{"formula": "trigonal GePbC", "sg": "P-3m1", "case": "(11-20) slab, 3.9 Å thick", "xc": "PBEsol", "E_surf [J/m²]": 0.80}
{"formula": "tetragonal CeOBiS2", "sg": "P4/nmm", "xc": "PBEsol", "density of electronic states g(E) within roughly 0.2 eV on either side of the Fermi level [states/eV per atom]": 1.857, "spin polarization ratio near the Fermi energy [%]": 84.66, "highest spin magnetic moment among all atomic sites [Bohr magnetons]": 0.619}
{"formula": "PtBr2I2", "sg": "C2/m", "case": "Se substituting for Br, 1 in 10", "xc": "PET-OMat-S+D3(BJ) (machine-learned potential)", "substitution energy E_sub [eV]": 1.56}
{"formula": "tetragonal Be2SrPAs", "sg": "I4mm", "case": "(100) slab, 7.4 Å thick", "xc": "HSE03", "remark": "doubtful: the cells may differ in a second way, such as a distortion that only some of them made, so their differences needn't come from the stated change", "calculated Eg (direct) [eV]": 1.293}
{"formula": "trigonal Zn7AuPt2", "sg": "P3m1", "xc": "r2SCAN", "density of electronic states g(E) within roughly 0.4 eV on either side of the Fermi level [states/eV per atom]": 0.288}
{"formula": "tetragonal BiZr2O2", "sg": "I4/mmm", "case": "(101) slab, 10.6 Å thick", "xc": "r2SCAN", "E_surf [J/m²]": 1.30}
{"formula": "orthorhombic Ag3SiTe4", "sg": "Pmn21", "xc": "PBEsol", "bulk modulus B [GPa]": 50}
{"formula": "monoclinic InAu4Cu4", "sg": "Cm", "xc": "r2SCAN", "remark": "doubtful: it includes the strain energy of another functional's geometry", "mixing energy relative to Au8In and Cu8In in the C2/m structure [meV per atom]": -28.61}
{"formula": "monoclinic W3Nb4", "sg": "Cm", "case": "(010) slab, 4.8 Å thick", "xc": "EV93", "E_vac − EF [eV]": 3.12}
{"formula": "monoclinic ordered Sb2S0.5Te2.5", "sg": "C2/m", "case": "two-dimensional crystal, N = 2 layers", "xc": "PET-MAD-S 1.6+D3(BJ) (machine-learned potential)", "cleavage energy [J/m²]": 0.33}
{"formula": "monoclinic WBaO4", "sg": "P21/m", "case": "selenium substitutional on oxygen (SeO) (site 2 of 3), 1/16 substitution", "xc": "r2SCAN", "substitution energy E_sub [eV]": 3.33}
{"formula": "monoclinic ordered HgSe0.2Te0.8", "sg": "Cm", "case": "(010) slab, 6.8 Å thick", "xc": "r2SCAN", "electron affinity [eV]": 4.20}